Computed values

Q: What does PET-MAD (a learned potential) give for a Σ5 (100) twist boundary in copper with carbon occupying interstice 2 and sulfur replacing the host atom at the compressed site?
A: The energy of segregation per defect is 0.0438 eV, the grain-boundary energy γGB is 0.864 J/m² and the GB excess volume is 0.901 Å.

Q: What does PET-MAD (a learned potential) give for oxygen on a monolayer of Mo on Re on Mo(110) at +4% strain?
A: The O chemisorption energy at 1/4 ML is -5.30 eV, the differential adsorption energy of oxygen on going from 1/4 to 1/2 monolayer is -5.00 eV, the differential O adsorption energy from 1/2 to 1 ML is -4.49 eV and the frequency of the oxygen vibration normal to the surface at 1/4 ML coverage is 475 cm^-1.

Q: What does LDA (SIESTA, unrelaxed, basis: double-ζ polarised) give for a Σ13(510) grain boundary in molybdenum with sulfur segregated to interstitial site 1?
A: The GB resistance-area product (RA) is 0.6708 fΩ m².

Q: What does r2SCAN (our DFT code, four layers) give for O-covered Ag(111)?
A: The O chemisorption energy at 1/4 ML is -0.456 eV, the differential adsorption energy of oxygen on going from 1/4 to 1/2 monolayer is 0.537 eV, the differential O adsorption energy from 1/2 to 1 ML is 1.61 eV, the Φ(1/4 ML) − Φ(clean) is 1.2 eV and the frequency of the oxygen vibration normal to the surface at 1/4 ML coverage is 389 cm^-1.

Q: What does PET-MAD (a learned potential) give for Cu Σ5(310) GB + V_Cu (loose site)?
A: The energy of segregation per defect is 0.17 eV and the GB excess volume is 0.923 Å.

Task: estimate the PET-MAD (a learned potential) result for the P hop via Si2+–O–Si4+ (Si(001)/SiO₂ interface, model B, crossing 16, θ(Si–O–Si) = 145°).
Answer: E_form vs. the atom in crystalline Si 3.28 eV and reaction energy of the hop 0.142 eV

Q: What does HSE06 + spin-orbit coupling give for wide sample 6 of the As-doped a-Ti₀.₅₀(Si,Ge)0.50/Si₀.₅Ge₀.₅ contact stack (dopant on Ge site 24 of the film, coordination shell of 7 Ti)?
A: The E_seg relative to the bulk is -1.48 eV and the change in electron barrier height (ΔΦB,n) is -0.017 eV.

Q: What does PET-MAD (a learned potential) give for oxygen adsorbed on Pt(111) strained by -1%?
A: The O chemisorption energy at 1/4 ML is -2.03 eV, the differential adsorption energy of oxygen on going from 1/4 to 1/2 monolayer is -1.28 eV, the differential O adsorption energy from 1/2 to 1 ML is -0.0467 eV and the frequency of the oxygen vibration normal to the surface at 1/4 ML coverage is 463 cm^-1.

Q: What does HSE06 + spin-orbit coupling give for a substitutional aluminum impurity at the amorphous-Ni₀.₅₀Ge₀.₅₀-on-Ge contact (sample 3, atomic plane 1, Ge site 4, first shell of 2 Ni and 2 Ge)?
A: The E_seg relative to the bulk is -0.465 eV and the change in electron barrier height (ΔΦB,n) is 0.176 eV.

Task: estimate the OrbMol (a learned potential, on PBE0 structures) result for H₃Ge-OH bond activation by insertion of GeH₂.
Answer: binding energy (BE) of the intermediate complex 68.15 kJ/mol, ΔE‡_ins -18.89 kJ/mol and ΔEr -174.89 kJ/mol

Q: What does r2SCAN (our DFT code, free layers: 2, k points: 12, layers: 4, spin orbit: False) give for an oxygen adlayer on a Mg(0001) slab at +6% strain with the second metal layer replaced by Pb?
A: The O chemisorption energy at 1/4 ML is -4.55 eV and the differential adsorption energy of oxygen on going from 1/4 to 1/2 monolayer is -4.79 eV.

Task: estimate the PET-MAD (a learned potential) result for the S diffusion hop along the Si⁰–C–CH₂ path, with C substituting for Si²⁺ and CH₂ for O, in Si(110)/SiO₂ interface model H at a strain of -2.0% (entry 20: Si–Si bond length 2.40 Å, Si–O–Si bond angle 129°).
Answer: reaction energy of the hop 1.15 eV and hopping barrier 2.07 eV